Computed values

Crystal; Symmetry; Method; Result
Ag2F2SeSr2Te; P4mm; AM05; "shear modulus (Hill average) 28.05 GPa; Young's modulus (Hill average) 72.86 GPa; elastic constant C11 110.9 GPa; elastic constant C12 38.33 GPa; elastic constant C13 46.44 GPa"
RbRhS2; R-3m; PET-MAD-S 1.6 (machine-learned potential); "shear modulus (Hill average) 39.06 GPa; Young's modulus (Hill average) 98.88 GPa; elastic constant C11 142.7 GPa; elastic constant C12 45.01 GPa; elastic constant C13 41.96 GPa; elastic constant C33 99.56 GPa"
Al2As6GaIn3; P3m1; PBEsol; "shear modulus (Hill average) 31.54 GPa; Young's modulus (Hill average) 80.90 GPa; elastic constant C11 109.1 GPa; elastic constant C12 41.01 GPa; elastic constant C13 34.21 GPa; elastic constant C33 120.8 GPa"
SrAgPdGe2; I-4m2; PET-MAD-S 1.6 (machine-learned potential); "shear modulus (Hill average) 31.80 GPa; Young's modulus (Hill average) 83.84 GPa; elastic constant C11 122.9 GPa; elastic constant C12 33.97 GPa; elastic constant C13 68.05 GPa; elastic constant C33 111.3 GPa"
C3Nb2W; Cm; PET-MAD-S 1.6 (machine-learned potential); "shear modulus (Hill average) 125.8 GPa; Young's modulus (Hill average) 324.5 GPa; Poisson's ratio (Hill average) 0.289; longitudinal speed of sound in a polycrystal 6.532 km/s; transverse speed of sound in a polycrystal 3.556 km/s; elastic Debye temperature 526.5 K"
Cd3Hg2S2Te3; Imm2; PBEsol; "shear modulus (Hill average) 14.33 GPa; Young's modulus (Hill average) 39.08 GPa; Poisson's ratio (Hill average) 0.364; longitudinal speed of sound in a polycrystal 3.210 km/s; transverse speed of sound in a polycrystal 1.485 km/s; elastic Debye temperature 159.7 K"
Ta3AsP2; Fdd2; PBEsol; "shear modulus (Hill average) 118.2 GPa; Young's modulus (Hill average) 298.6 GPa; highest zone-centre vibration of the computed cell 413.0 cm⁻¹; Poisson's ratio (Hill average) 0.263; longitudinal speed of sound in a polycrystal 5.582 km/s; transverse speed of sound in a polycrystal 3.167 km/s"
AlBi2In; I-42d; PBEsol; "shear modulus (Hill average) 18.16 GPa; Young's modulus (Hill average) 47.20 GPa; elastic constant C11 55.40 GPa; elastic constant C12 30.91 GPa; elastic constant C13 31.17 GPa; elastic constant C33 55.56 GPa"
TaCoCu4; F-43m; PET-OMat-S (machine-learned potential); "shear modulus (Hill average) 71.27 GPa; Young's modulus (Hill average) 188.8 GPa; elastic constant C11 286.2 GPa; elastic constant C12 125.3 GPa; elastic constant C44 65.73 GPa; Poisson's ratio (Hill average) 0.324"
Br6SnZn; R-3; PET-MAD-S 1.6+D3(BJ) (machine-learned potential); "shear modulus (Hill average) 18.32 GPa; Young's modulus (Hill average) 46.48 GPa; elastic constant C11 53.21 GPa; elastic constant C12 17.58 GPa; elastic constant C13 23.18 GPa; elastic constant C33 71.29 GPa"
Hg2Mg4S3Se3; P3m1; SevenNet-0 (machine-learned potential); "shear modulus (Hill average) 15.21 GPa; Young's modulus (Hill average) 41.18 GPa; elastic constant C11 68.46 GPa; elastic constant C12 41.64 GPa; elastic constant C13 31.09 GPa; elastic constant C33 78.09 GPa"
Ca2HgSi; Fm-3m; LDA; "shear modulus (Hill average) 33.95 GPa; Young's modulus (Hill average) 84.04 GPa; elastic constant C11 90.06 GPa; elastic constant C12 35.10 GPa; elastic constant C44 39.10 GPa; Poisson's ratio (Hill average) 0.238"
As3CoNi3Pd2; Amm2; PET-OMat-S (machine-learned potential); "shear modulus (Hill average) 36.58 GPa; Young's modulus (Hill average) 101.8 GPa; highest zone-centre vibration of the computed cell 273.1 cm⁻¹; energy of mixing from CoNiAs and PdNiAs in the P-62m structure 2.780 meV/atom; Poisson's ratio (Hill average) 0.391; longitudinal speed of sound in a polycrystal 4.702 km/s"
Cd4HgS4Te; Imm2; PBEsol; "shear modulus (Hill average) 15.98 GPa; Young's modulus (Hill average) 43.78 GPa; Poisson's ratio (Hill average) 0.370; longitudinal speed of sound in a polycrystal 3.696 km/s; transverse speed of sound in a polycrystal 1.679 km/s"
AgCaCuLa; F-43m; PET-OMAD-S (machine-learned potential); "shear modulus (Hill average) 19.90 GPa; Young's modulus (Hill average) 52.73 GPa; elastic constant C11 72.43 GPa; elastic constant C12 39.24 GPa; elastic constant C44 22.46 GPa; Poisson's ratio (Hill average) 0.325"
barium hexafluoroplumbate(IV); R-3; PET-MAD-S 1.6 (machine-learned potential); "shear modulus (Hill average) 23.15 GPa; Young's modulus (Hill average) 58.68 GPa; elastic constant C11 79.36 GPa; elastic constant C12 23.62 GPa; elastic constant C13 15.35 GPa; elastic constant C33 113.1 GPa"
TaTiW2; C2/m; SevenNet-l3i5 (machine-learned potential); "shear modulus (Hill average) 47.13 GPa; Young's modulus (Hill average) 131.8 GPa; Poisson's ratio (Hill average) 0.399; longitudinal speed of sound in a polycrystal 4.345 km/s; transverse speed of sound in a polycrystal 1.782 km/s; elastic Debye temperature 235.0 K"
strontium hexafluorozirconate; Fm-3m; LDA; "shear modulus (Hill average) 19.67 GPa; Young's modulus (Hill average) 53.21 GPa; elastic constant C11 163.3 GPa; elastic constant C12 8.56 GPa; elastic constant C44 3.79 GPa"
Ga2InSb3; I-4m2; PBEsol; "shear modulus (Hill average) 26.29 GPa; Young's modulus (Hill average) 66.72 GPa; elastic constant C11 87.05 GPa; elastic constant C12 20.86 GPa; elastic constant C13 35.90 GPa; elastic constant C33 73.64 GPa"
CoCuSnTi; F-43m; PBEsol; "shear modulus (Hill average) 35.86 GPa; Young's modulus (Hill average) 100.4 GPa; elastic constant C11 185.2 GPa; elastic constant C12 157.8 GPa; elastic constant C44 66.68 GPa; Poisson's ratio (Hill average) 0.400"
ZnInGaTe3S; P1; MACE-MPA-0 (machine-learned potential); "shear modulus (Hill average) 16.98 GPa; Young's modulus (Hill average) 43.22 GPa; highest zone-centre vibration of the computed cell 290.7 cm⁻¹; energy of mixing from ZnInGaTe4 and ZnInGaS4 in the I-4 structure 21.51 meV/atom; Poisson's ratio (Hill average) 0.273; longitudinal speed of sound in a polycrystal 3.264 km/s"
BaNaO6Ti2; P4/mmm; SevenNet-0 (machine-learned potential); "shear modulus (Hill average) 73.83 GPa; Young's modulus (Hill average) 191.3 GPa; elastic constant C11 258.8 GPa; elastic constant C12 109.6 GPa; elastic constant C13 100.8 GPa; elastic constant C33 262.8 GPa"
Ba2GeSiN4; I-4; MACE-MPA-0+D3(BJ) (machine-learned potential); "shear modulus (Hill average) 47.92 GPa; Young's modulus (Hill average) 126.2 GPa; elastic constant C11 237.9 GPa; elastic constant C12 67.60 GPa; elastic constant C13 90.77 GPa; elastic constant C33 114.4 GPa"
Rb2NaMgF6; Fm-3m; PET-MAD-S 1.6 (machine-learned potential); "shear modulus (Hill average) 17.82 GPa; Young's modulus (Hill average) 46.81 GPa; elastic constant C11 72.78 GPa; elastic constant C12 26.41 GPa; elastic constant C44 14.93 GPa; Poisson's ratio (Hill average) 0.314"
Mg2O6ScW; C2/m; SevenNet-l3i5 (machine-learned potential); "shear modulus (Hill average) 73.92 GPa; Young's modulus (Hill average) 192.4 GPa; highest zone-centre vibration of the computed cell 806.5 cm⁻¹; Poisson's ratio (Hill average) 0.301; longitudinal speed of sound in a polycrystal 6.956 km/s; transverse speed of sound in a polycrystal 3.708 km/s"
AlCr2Mn3; P4/mmm; MACE-MPA-0 (machine-learned potential); "shear modulus (Hill average) 108.3 GPa; Young's modulus (Hill average) 261.9 GPa; elastic constant C11 257.0 GPa; elastic constant C12 86.98 GPa; elastic constant C13 84.75 GPa; elastic constant C33 329.5 GPa"
KLi2Bi; R-3m; PBEsol; "shear modulus (Hill average) 12.67 GPa; Young's modulus (Hill average) 29.76 GPa; elastic constant C11 58.79 GPa; elastic constant C12 8.74 GPa; elastic constant C13 2.20 GPa"
GaAlAs2; P21/m; PBEsol; "shear modulus (Hill average) 37.45 GPa; Young's modulus (Hill average) 94.29 GPa; Poisson's ratio (Hill average) 0.259; Vickers hardness (empirical estimate) 5.655 GPa; longitudinal speed of sound in a polycrystal 5.122 km/s"
Li7Ni; Fm-3m; PET-OMat-S (machine-learned potential); "shear modulus (Hill average) 7.86 GPa; Young's modulus (Hill average) 21.46 GPa; elastic constant C11 30.01 GPa; elastic constant C12 24.79 GPa; elastic constant C44 15.75 GPa; Poisson's ratio (Hill average) 0.365"
AuLiO2Te2Y2; P-4m2; MACE-MPA-0 (machine-learned potential); "shear modulus (Hill average) 27.75 GPa; Young's modulus (Hill average) 73.09 GPa; elastic constant C11 118.1 GPa; elastic constant C12 45.62 GPa; elastic constant C13 46.61 GPa; elastic constant C33 89.45 GPa"
CdLiO2Rb; P3m1; MACE-MPA-0 (machine-learned potential); "shear modulus (Hill average) 25.03 GPa; Young's modulus (Hill average) 64.25 GPa; elastic constant C11 76.70 GPa; elastic constant C12 27.60 GPa; elastic constant C13 33.82 GPa; elastic constant C33 108.9 GPa"
NbNiPd; I4mm; PET-OMat-S (machine-learned potential); "shear modulus (Hill average) 49.27 GPa; Young's modulus (Hill average) 135.9 GPa; Poisson's ratio (Hill average) 0.379"